Computed values

We ran r²SCAN on the (100) facet of NbVC (space group Pnma) (15.7 Å thick film) and found that its DOS near EF (about ±0.2 eV) is 0.519 states/eV per atom. We ran r²SCAN on a neutral V_Ni center in CoNiCu₂ (space group R3m) (simulation box of 36 atoms) and found that its DOS near EF (about ±0.4 eV) is 0.683 states/eV per atom, its electron spin polarization in an energy window around EF is -59.29 %, its net magnetic moment of the simulation cell (spin only) is 21.18 Bohr magnetons and its largest atomic spin magnetic moment is 1.935 Bohr magnetons. When the (010) surface of Tl4SSe (space group C2/m) (4.4 Å film) is calculated with r²SCAN, the average nearest-neighbor distance is 2.794 angstrom, the slab thickness between the outermost nuclei is 2.382 angstrom and the closest atom–atom distance is 2.773 angstrom. In the lab, undoped ZnMoO4 (wolframite, P2/c) shows a band gap of 3.22 eV. When a F_O center (site 3 of 5) in zinc molybdenum oxide (ZnMoO₄) (space group C2/m) (substitution level 1/16) is calculated with HSE06, the computed largest energy gap near the Fermi level is 2.827 eV, the computed energy gap between occupied and unoccupied states is 1.922 eV, the net magnetic moment of the simulation cell (spin only) is 1 Bohr magnetons and the largest atomic spin magnetic moment is 0.464 Bohr magnetons. We ran PBEsol on the (10-10) facet of HfAu₂Al (space group P6₃/mmc) (7.6 Å thick film) and found that its computed VBM–CBM gap is 0.00 eV. When the (100) facet of ordered Mg₀.₅Cd₀.₅S₀.₅Se₀.₅ (space group Pmn2₁) (4.2 Å thick film) is calculated with BLYP (remark: doubtful: it includes the strain energy of another functional's geometry), the surface formation energy is 0.23 J/m^2. When CeY₂Cd₉ (space group Immm) is calculated with PBEsol, the calculated density is 8.310 g/cm^3, the average nearest-neighbor distance is 3.035 angstrom, the unit-cell parameter a is 5.001 angstrom, the b-axis lattice constant is 7.084 angstrom, the c-axis lattice parameter is 15.00 angstrom and the mean bond length at the Ce site for 8-fold coordination is 3.101 angstrom. When a Hf_Zr center in ZrNbW₄ (space group F-43m) (substitution level 1/4) is calculated with PBEsol, the ΔE_sub is -0.10 eV.